DFT results

[r2SCAN-D4//ωB97X-D3(BJ)] the gas-phase ion-pair formation e⁻ + SiH3F → SiH2F⁺ + H⁻ + e⁻ (remark: not checked against measurements): thermochemical threshold Eth(0 K) = 11.38 eV
[r2SCAN+rVV10] Mg-Ta codoped zincblende AlN with 25% and 12.5% of the cations replaced, respectively, fully relaxed, single Al30Mg12Ta6N48 SQS (remark: not checked against measurements): total energy relative to the wurtzite structure = 91.9 meV per formula unit
[r2SCAN meta-GGA] monoclinic HfO2 (space group P21/c), Ba on Hf's site next to interstitial H, charge -1, C1 symmetry, local vibrational mode: the 2nd highest of 2, a bend or wag of H across its bond to O: ¹⁶O → ¹⁸O isotope shift of the harmonic frequency for an O atom 0.97 Å from the defect H atom = -3.2 1/cm
[r2SCAN-D4//ωB97X-D3(BJ)] gas-phase ion-pair formation e⁻ + nBu → nPr⁺ (rearranged) + CH2⁻ + e⁻, parent molecule: butyl radical (remark: not checked against measurements): thermochemical threshold Eth(0 K) = 10.66 eV
[PBEsol on HSE06 geometries] a-HfO2-coated a-In3GaZn2O8, model's 2 O atoms bonded to three In and one Hf in the amorphous In3GaZn2O8 in a stack (remark: atoms' shifts narrowly missed their lab check; one small model of the interface): avg. initial-state O 1s CLS vs. mean BE in the a-In3GaZn2O8 interior = 0.19 eV, initial-state O 1s XPS shift (minimum, referenced to the average peak position inside the amorphous In3GaZn2O8 film) = 0.12 eV, O 1s ΔBE_max (initial state, vs. a-In3GaZn2O8 interior mean) = 0.26 eV
[ωB97X-D3(BJ)] first-order saddle point for formation of MoCl3 and HCl from MoCl4 and atomic H via gas-phase abstraction, quartet path: absolute frequency of the imaginary mode = 365 1/cm, molybdenum–hydrogen interatomic distance for the additional bond joining the reactants = 1.86 Å, Mo-H MBO (additional reactant–reactant bond) = 0.44, sum of Hirshfeld charges on the atoms of the first reactant = -0.06 e, net unpaired spin population on the atoms from the first reactant = 2.77
[r2SCAN meta-GGA] nickel (space group Fm-3m), (110)[1-10] shear loading, all other σij = 0 (remark: the same calculation in PBEsol missed its lab check): ideal shear strength τ_max (first peak of true stress vs. strain) = 9.03 GPa
[optB88-vdW on rev-vdW-DF2 geometries] bare TiN(100), ordered monolayer of the phosphonic acid C4H11O3P (R-PO(OH)2 → RPO3H* + ½ H2, R = butyl), 4.48 molecules per nm², 2 per cell (remark: this kind of calculation missed its lab check; such changes were mostly too negative; noisy by about 0.05 eV): coating-induced work function change = 0.42 eV
[r2SCAN-D4//ωB97X-D3(BJ)] CI3⁺ formation from gas-phase CI4 (e⁻ + CI4 → CI3⁺ + I + 2e⁻): thermochemical threshold Eth(0 K) = 8.76 eV
[optB88-vdW//rev-vdW-DF2] Rh(PF3)2* → Rh(PF3)* + PF3* on Si-terminated RhSi(011) (MnP-type, b < a < c) (remark: this method puts whole depositions too far uphill): energy change of the surface reaction, each species adsorbed on its own = 0.56 eV
[DFT-LDA] Al0.83Sc0.17N (wurtzite), Y content 4.17% of cation sites, zero stress, single Al38Sc8Y2N48 SQS, monodomain state (remark: not checked against measurements): e33 = 2.16 C m⁻², e31 = -0.75 C m⁻², e15 = -0.35 C m⁻², effective piezoelectric stress coefficient e31,f of a clamped film = -1.86 C m⁻²
[r2SCAN+rVV10] clean Mo(110), reaction [S]* + Mo(CO)6 → [S]Mo(CO)5* + CO at a full inhibitor layer of hexanethiol (bound by HexSH → C6H13* + S* + ½ H2; 2.6 per nm²), 1.54 nm² surface unit cell (remark: not checked against measurements): reaction energy before product desorption, relative to the separated reactants = 0.32 eV
[r2SCAN+rVV10//rev-vdW-DF2] CH3CH(CH3)OH* decomposition to CH3C(CH3)OH* + H* over Ru(0001) in the presence of coadsorbed ethylcyclopentadienyl (EtCp) at 1.9 nm⁻², 1.59 nm² surface supercell (remark: the same calculation in rev-vdW-DF2 missed its lab check on clean surfaces' barriers): reaction barrier measured from the adsorbed reactant = 1.03 eV
[HSE06 on r2SCAN+rVV10 geometries] perovskite SrTiO3 with 1 Ba for Sr in 4 formula units, (001) film at +1% biaxial strain, space group Pmm2 (remark: not checked against measurements; for one orientation of the dopants): calculated band-gap energy = 3.56 eV
[r2SCAN+rVV10] a free-standing (100) film of 6 cation layers cut from polar orthorhombic (Pca21) ZrO2, polar axis c, 1×2 cell, bare, doped with 1 Si for Zr per 51 Å² cell, dopants in the middle layers (remark: not checked against measurements; includes the doped film's leaving its phase): solution energy with α-cristobalite consumed and monoclinic ZrO2 released = 0.092 eV per Si, abs. change in face-to-face E_vac offset (doped vs. undoped) = 0.03 eV
[ωB97M-V//ωB97X-D3(BJ)] the gas-phase dissociative ionization e⁻ + SiH3(StBu) → SiH2(StBu)⁺ + H + 2 e⁻ (remark: not checked against measurements): thermochemical threshold Eth(0 K) = 10.39 eV